Q: What does r2SCAN+rVV10 give for CLYC (CLYC)?
A: The conduction-band effective mass is 1.60 m_e.

Task: estimate the r2SCAN+rVV10 result for orthorhombic CaAu2GeS4 (I222).
Answer: conduction-band effective mass 0.31 m_e